Computed values

Compound, Symmetry, Theory, Remark, Result
ordered Mg₀.₅Zn₀.₅O, P3m1, HSE06, -, HSE06 Fermi surface complexity factor for electrons 1; minimum eigenvalue of the electron effective mass tensor at the HSE06 level 0.31 mₑ; largest principal electron effective mass (HSE06) 0.32 mₑ; assured n-type complexity factor calculated with the HSE06 hybrid functional 1; assured electron density-of-states effective mass (HSE06) 0.31 mₑ
Bi₆UO₁₂, R3̄, HSE06, -, HSE06 Fermi surface complexity factor for electrons 0.5; minimum eigenvalue of the electron effective mass tensor at the HSE06 level 23.41 mₑ; largest principal electron effective mass (HSE06) 41.8 mₑ; min[E_CB2(k) − E_CB1(k)] for k near the CBM (HSE06) 0.18 eV; assured n-type complexity factor calculated with the HSE06 hybrid functional 0.5; assured electron density-of-states effective mass (HSE06) 10.61 mₑ
BaTi₂O₅, Pnma, HSE06, -, HSE06 Fermi surface complexity factor for electrons 1.3; minimum eigenvalue of the electron effective mass tensor at the HSE06 level 1.19 mₑ; largest principal electron effective mass (HSE06) 6.45 mₑ; min[E_CB2(k) − E_CB1(k)] for k near the CBM (HSE06) 0.00 eV; assured n-type complexity factor calculated with the HSE06 hybrid functional 1.3; assured electron density-of-states effective mass (HSE06) 2.39 mₑ
BaMg₂O₃, Immm, HSE06, -, HSE06 Fermi surface complexity factor for electrons 1.1; minimum eigenvalue of the electron effective mass tensor at the HSE06 level 0.36 mₑ; largest principal electron effective mass (HSE06) 0.93 mₑ; min[E_CB2(k) − E_CB1(k)] for k near the CBM (HSE06) 2.21 eV; assured n-type complexity factor calculated with the HSE06 hybrid functional 1.1; assured electron density-of-states effective mass (HSE06) 0.58 mₑ
Ca₅Si₂N₆, C2/m, HSE06, -, HSE06 Fermi surface complexity factor for electrons 2.6; minimum eigenvalue of the electron effective mass tensor at the HSE06 level 0.39 mₑ; largest principal electron effective mass (HSE06) 6.13 mₑ; min[E_CB2(k) − E_CB1(k)] for k near the CBM (HSE06) 0.10 eV; assured n-type complexity factor calculated with the HSE06 hybrid functional 1; assured electron density-of-states effective mass (HSE06) 0.60 mₑ
Sm2Ti2O7, Fd-3m, HSE06, without spin-orbit coupling, HSE06 Fermi surface complexity factor for electrons 1.6; minimum eigenvalue of the electron effective mass tensor at the HSE06 level 1.12 mₑ; largest principal electron effective mass (HSE06) 1.12 mₑ; min[E_CB2(k) − E_CB1(k)] for k near the CBM (HSE06) 0.00 eV; assured n-type complexity factor calculated with the HSE06 hybrid functional 1.6; assured electron density-of-states effective mass (HSE06) 1.57 mₑ
La₂Zr₂O₇, Fd3̄m, HSE06, -, HSE06 Fermi surface complexity factor for electrons 0.9; minimum eigenvalue of the electron effective mass tensor at the HSE06 level 1.01 mₑ; largest principal electron effective mass (HSE06) 1.01 mₑ; min[E_CB2(k) − E_CB1(k)] for k near the CBM (HSE06) 0.67 eV; assured n-type complexity factor calculated with the HSE06 hybrid functional 0.9; assured electron density-of-states effective mass (HSE06) 0.91 mₑ
LaV3O9, P21/m, HSE06, -, HSE06 Fermi surface complexity factor for electrons 1.9; minimum eigenvalue of the electron effective mass tensor at the HSE06 level 1.13 mₑ; largest principal electron effective mass (HSE06) 21.45 mₑ; min[E_CB2(k) − E_CB1(k)] for k near the CBM (HSE06) 0.04 eV; assured n-type complexity factor calculated with the HSE06 hybrid functional 1.7; assured electron density-of-states effective mass (HSE06) 3.38 mₑ
BaSn3O4, P-62c, HSE06, -, HSE06 Fermi surface complexity factor for electrons 1; minimum eigenvalue of the electron effective mass tensor at the HSE06 level 0.50 mₑ; largest principal electron effective mass (HSE06) 1.06 mₑ; min[E_CB2(k) − E_CB1(k)] for k near the CBM (HSE06) 0.09 eV; assured n-type complexity factor calculated with the HSE06 hybrid functional 1; assured electron density-of-states effective mass (HSE06) 0.59 mₑ
ordered MgGe₀.₅Si₀.₅N₂, Pc, HSE06, -, HSE06 Fermi surface complexity factor for electrons 1; minimum eigenvalue of the electron effective mass tensor at the HSE06 level 0.31 mₑ; largest principal electron effective mass (HSE06) 0.32 mₑ; min[E_CB2(k) − E_CB1(k)] for k near the CBM (HSE06) 1.75 eV; assured n-type complexity factor calculated with the HSE06 hybrid functional 1; assured electron density-of-states effective mass (HSE06) 0.31 mₑ
3R-AgInO₂, -, HSE06, -, HSE06 Fermi surface complexity factor for electrons 1; minimum eigenvalue of the electron effective mass tensor at the HSE06 level 0.28 mₑ; largest principal electron effective mass (HSE06) 0.37 mₑ; assured n-type complexity factor calculated with the HSE06 hybrid functional 1; assured electron density-of-states effective mass (HSE06) 0.33 mₑ; smallest HSE06 direct gap between the first and second conduction bands near the band edge (up to 5 eV) 4.19 eV
Ti₂SnO₆, P3̄1m, HSE06, -, HSE06 Fermi surface complexity factor for electrons 2; minimum eigenvalue of the electron effective mass tensor at the HSE06 level 0.76 mₑ; largest principal electron effective mass (HSE06) 1.05 mₑ; min[E_CB2(k) − E_CB1(k)] for k near the CBM (HSE06) 1.11 eV; assured n-type complexity factor calculated with the HSE06 hybrid functional 2; assured electron density-of-states effective mass (HSE06) 1.30 mₑ
Ba2InGaO5, Imma, HSE06, -, HSE06 Fermi surface complexity factor for electrons 1; minimum eigenvalue of the electron effective mass tensor at the HSE06 level 0.28 mₑ; largest principal electron effective mass (HSE06) 0.30 mₑ; min[E_CB2(k) − E_CB1(k)] for k near the CBM (HSE06) 1.87 eV; assured n-type complexity factor calculated with the HSE06 hybrid functional 1; assured electron density-of-states effective mass (HSE06) 0.29 mₑ
CaGaO(BO₃), Ccc2, HSE06, -, HSE06 Fermi surface complexity factor for electrons 1; minimum eigenvalue of the electron effective mass tensor at the HSE06 level 0.47 mₑ; largest principal electron effective mass (HSE06) 0.55 mₑ; min[E_CB2(k) − E_CB1(k)] for k near the CBM (HSE06) 1.99 eV; assured n-type complexity factor calculated with the HSE06 hybrid functional 1; assured electron density-of-states effective mass (HSE06) 0.51 mₑ
Ba(BrO3)2, C2/c, HSE06, -, HSE06 Fermi surface complexity factor for electrons 3.4; minimum eigenvalue of the electron effective mass tensor at the HSE06 level 0.79 mₑ; largest principal electron effective mass (HSE06) 16.45 mₑ; min[E_CB2(k) − E_CB1(k)] for k near the CBM (HSE06) 0.30 eV; assured n-type complexity factor calculated with the HSE06 hybrid functional 3.2; assured electron density-of-states effective mass (HSE06) 2.97 mₑ
pyrochlore Nd₂Pt₂O₇, -, HSE06, without spin-orbit coupling, HSE06 Fermi surface complexity factor for electrons 2; minimum eigenvalue of the electron effective mass tensor at the HSE06 level 0.92 mₑ; largest principal electron effective mass (HSE06) 0.92 mₑ; min[E_CB2(k) − E_CB1(k)] for k near the CBM (HSE06) 0.00 eV; assured n-type complexity factor calculated with the HSE06 hybrid functional 2; assured electron density-of-states effective mass (HSE06) 1.44 mₑ
X1-La₂SiO₅, -, HSE06, -, HSE06 Fermi surface complexity factor for electrons 0.9; minimum eigenvalue of the electron effective mass tensor at the HSE06 level 0.70 mₑ; largest principal electron effective mass (HSE06) 1.06 mₑ; min[E_CB2(k) − E_CB1(k)] for k near the CBM (HSE06) 0.32 eV; assured n-type complexity factor calculated with the HSE06 hybrid functional 0.9; assured electron density-of-states effective mass (HSE06) 0.79 mₑ
HfSnO₄, Cmmm, HSE06, -, HSE06 Fermi surface complexity factor for electrons 1; minimum eigenvalue of the electron effective mass tensor at the HSE06 level 0.34 mₑ; largest principal electron effective mass (HSE06) 0.44 mₑ; min[E_CB2(k) − E_CB1(k)] for k near the CBM (HSE06) 2.06 eV; assured n-type complexity factor calculated with the HSE06 hybrid functional 1; assured electron density-of-states effective mass (HSE06) 0.36 mₑ
orthorhombic Ba₂In₂O₅, -, HSE06, -, HSE06 Fermi surface complexity factor for electrons 1; minimum eigenvalue of the electron effective mass tensor at the HSE06 level 0.27 mₑ; largest principal electron effective mass (HSE06) 0.31 mₑ; min[E_CB2(k) − E_CB1(k)] for k near the CBM (HSE06) 2.47 eV; assured n-type complexity factor calculated with the HSE06 hybrid functional 1; assured electron density-of-states effective mass (HSE06) 0.29 mₑ
CaTi2O5, Pmmn, HSE06, -, HSE06 Fermi surface complexity factor for electrons 1.9; minimum eigenvalue of the electron effective mass tensor at the HSE06 level 0.78 mₑ; largest principal electron effective mass (HSE06) 13.55 mₑ; min[E_CB2(k) − E_CB1(k)] for k near the CBM (HSE06) 0.41 eV; assured n-type complexity factor calculated with the HSE06 hybrid functional 1.7; assured electron density-of-states effective mass (HSE06) 1.70 mₑ
HfGe₂O₆, P4₂/mnm, HSE06, -, HSE06 Fermi surface complexity factor for electrons 1; minimum eigenvalue of the electron effective mass tensor at the HSE06 level 0.35 mₑ; largest principal electron effective mass (HSE06) 0.39 mₑ; min[E_CB2(k) − E_CB1(k)] for k near the CBM (HSE06) 0.39 eV; assured n-type complexity factor calculated with the HSE06 hybrid functional 1; assured electron density-of-states effective mass (HSE06) 0.37 mₑ
orthorhombic CaTiO₃, Pnma, HSE06, -, HSE06 Fermi surface complexity factor for electrons 1.6; minimum eigenvalue of the electron effective mass tensor at the HSE06 level 0.74 mₑ; largest principal electron effective mass (HSE06) 1.06 mₑ; min[E_CB2(k) − E_CB1(k)] for k near the CBM (HSE06) 0.03 eV; assured n-type complexity factor calculated with the HSE06 hybrid functional 1.6; assured electron density-of-states effective mass (HSE06) 1.25 mₑ
Zn₂SiO₄-III, -, HSE06, -, HSE06 Fermi surface complexity factor for electrons 1; minimum eigenvalue of the electron effective mass tensor at the HSE06 level 0.38 mₑ; largest principal electron effective mass (HSE06) 0.41 mₑ; min[E_CB2(k) − E_CB1(k)] for k near the CBM (HSE06) 1.68 eV; assured n-type complexity factor calculated with the HSE06 hybrid functional 1; assured electron density-of-states effective mass (HSE06) 0.39 mₑ
In₃TaO₇, P1̄, HSE06, -, HSE06 Fermi surface complexity factor for electrons 1; minimum eigenvalue of the electron effective mass tensor at the HSE06 level 0.28 mₑ; largest principal electron effective mass (HSE06) 0.38 mₑ; min[E_CB2(k) − E_CB1(k)] for k near the CBM (HSE06) 2 eV; assured n-type complexity factor calculated with the HSE06 hybrid functional 1; assured electron density-of-states effective mass (HSE06) 0.31 mₑ
La₂ZnPdO₆, R3̄, HSE06, -, HSE06 Fermi surface complexity factor for electrons 3; minimum eigenvalue of the electron effective mass tensor at the HSE06 level 0.92 mₑ; largest principal electron effective mass (HSE06) 1.19 mₑ; min[E_CB2(k) − E_CB1(k)] for k near the CBM (HSE06) 1.3 eV; assured n-type complexity factor calculated with the HSE06 hybrid functional 3; assured electron density-of-states effective mass (HSE06) 2.27 mₑ
pyrochlore Tl₂Pt₂O₇, -, HSE06, -, HSE06 Fermi surface complexity factor for electrons 0.9; minimum eigenvalue of the electron effective mass tensor at the HSE06 level 0.47 mₑ; largest principal electron effective mass (HSE06) 0.47 mₑ; min[E_CB2(k) − E_CB1(k)] for k near the CBM (HSE06) 1.44 eV; assured n-type complexity factor calculated with the HSE06 hybrid functional 0.9; assured electron density-of-states effective mass (HSE06) 0.45 mₑ
BaSiO3, P212121, HSE06, -, HSE06 Fermi surface complexity factor for electrons 1; minimum eigenvalue of the electron effective mass tensor at the HSE06 level 0.40 mₑ; largest principal electron effective mass (HSE06) 0.48 mₑ; min[E_CB2(k) − E_CB1(k)] for k near the CBM (HSE06) 1.05 eV; assured n-type complexity factor calculated with the HSE06 hybrid functional 1; assured electron density-of-states effective mass (HSE06) 0.44 mₑ
PbTi₃O₇, P2₁/m, HSE06, -, HSE06 Fermi surface complexity factor for electrons 1.9; minimum eigenvalue of the electron effective mass tensor at the HSE06 level 1.27 mₑ; min[E_CB2(k) − E_CB1(k)] for k near the CBM (HSE06) 0.01 eV; assured n-type complexity factor calculated with the HSE06 hybrid functional 1.9; assured electron density-of-states effective mass (HSE06) 4.10 mₑ; smallest HSE06 direct gap between the first and second conduction bands near the band edge (up to 5 eV) 0.01 eV
Y₃AlO₆, Cmc2₁, HSE06, -, HSE06 Fermi surface complexity factor for electrons 0.9; minimum eigenvalue of the electron effective mass tensor at the HSE06 level 0.46 mₑ; largest principal electron effective mass (HSE06) 0.78 mₑ; min[E_CB2(k) − E_CB1(k)] for k near the CBM (HSE06) 0.43 eV; assured n-type complexity factor calculated with the HSE06 hybrid functional 0.9; assured electron density-of-states effective mass (HSE06) 0.56 mₑ